DFT results

Compound  Symmetry  Case  Theory  Remark  Result  measured
Zn5Se3Te2  R3m  -  PET-OMAD-S (machine-learned potential)  -  C44 20.89 GPa; Poisson's ratio (Voigt–Reuss–Hill average) 0.310; longitudinal sound speed in the polycrystalline material 3.997 km s⁻¹; S-wave velocity of the polycrystalline material 2.096 km s⁻¹; Debye temperature from elastic wave velocities 240.0 K  -
SC16 gallium(III) arsenide  -  uniaxial strain ε = +3% along [001]  GFN1-xTB (tight binding)  -  E(ε) − E(0) 5.137 meV/atom; uniaxial stress σ (positive in tension) 2.475 GPa  -
trigonal MgSb2O6 (magnesium antimonate)  P-31m  -  r2SCAN+D3(BJ)-ATM  -  lowest ω_opt(Γ) (< 0 if imaginary) 121.5 cm^-1; ε∞ (isotropic average) 3.536; n∞ (orientational average) 1.881; Δn (ne − no) -0.191  MgSb2O6 (bystromite, P42/mnm): refractive index 1.885 (at 589 nm)
tetragonal TaNbMo3  I4mm  -  SevenNet-0 (machine-learned potential)  -  lowest ω_opt(Γ) (< 0 if imaginary) 84.25 cm^-1  -
Ru3RhAl4  Cmmm  -  DFT (r2SCAN)  -  density of states N(E) averaged over approximately EF ± 0.2 eV 0.622 states/eV per atom  -
orthorhombic Zr2MgAl  Pmmm  -  SCAN  -  formation energy -0.22 eV per atom  -
orthorhombic CoCuAl2  Imm2  -  DFT (LDA)  -  density of states N(E) averaged over approximately EF ± 0.2 eV 0.341 states/eV per atom; average band velocity magnitude at EF 4.969 10⁵ m/s  -
monoclinic Cu3TaSeS2Te  Cm  -  DFT (PBEsol)  -  bulk modulus 43 GPa  -
monoclinic Ca2Sc2O5  C2/m  -  rigid-ion Morse (force field)  -  bulk modulus 153 GPa  -
orthorhombic AlAsO4 (aluminium arsenate)  Cmmm  -  r2SCAN0  -  calculated minimum direct band gap 4.677 eV  -
hexagonal BaPdSn  P63/mmc  -  PBEsol+DMFT  -  calculated electronic band gap 0.00 eV  -
tetragonal TaNi2Al  P4/mmm  -  hybrid DFT (HSE06)  -  density of states N(E) averaged over approximately EF ± 0.2 eV 0.510 states/eV per atom; GH 80.69 GPa; VRH Young's modulus 213.1 GPa; C11 256.8 GPa; C12 180.4 GPa; C13 152.9 GPa  -
tetragonal NaCd2GaSe4  I-42m  -  r2SCAN+D3(BJ)  -  formation energy -0.86 eV per atom  -
rhombohedral SrZn2TeO6  R-3  -  MACE-MPA-0+D3(BJ) (machine-learned potential)  -  GH 42.05 GPa; VRH Young's modulus 111.0 GPa; C11 207.3 GPa; C12 100.1 GPa; C13 55.78 GPa; C33 130.2 GPa  -
monoclinic Sc2ZrPdPt2  C2/c  -  WC  doubtful: it includes the strain energy of another functional's geometry  formation energy -1.05 eV per atom  -
cubic ordered Hf0.75Ti0.25C  Pm-3m  -  PET-OMAD-S (machine-learned potential)  -  atomic volume 11.7 Å^3/atom  -
orthorhombic RbVTe3  C2221  -  MACE-MPA-0 (machine-learned potential)  doubtful: it relaxed to a cell whose proportions differ from the given one's by over 8%; without LO-TO splitting  maximum zone-center phonon frequency (no LO-TO splitting) 241 cm^-1  -
orthorhombic ordered Ga0.75Al0.25P0.5As0.5  Fmm2  -  TM  doubtful: the cell isn't fully relaxed  atomic volume 21.3 Å^3/atom  -
tetragonal CaRhSiN  P4/nmm  -  TPSS  -  density of states N(E) averaged over approximately EF ± 0.2 eV 0.163 states/eV per atom  -
tetragonal HfPt2Cu  P4/mmm  -  MACE-MPA-0 (machine-learned potential)  -  lowest ω_opt(Γ) (< 0 if imaginary) 105.2 cm^-1  -
Co4PtNi  P6/mmm  at 3 GPa  PET-OMat-S (machine-learned potential)  -  atomic volume 11.7 Å^3/atom  -
orthorhombic CsPSSe2  Immm  uniaxial strain ε = +0.8% along [100]  DFT (r2SCAN)  -  calculated electronic band gap 1.65 eV  -
monoclinic Hf3TeS2H3Br3  Cm  -  r2SCAN+rVV10  -  atomic volume 19.2 Å^3/atom  -
MnP-type platinum monogermanide  Pnma  -  hybrid DFT (HSE06)  -  density of states N(E) averaged over approximately EF ± 0.4 eV 0.208 states/eV per atom  -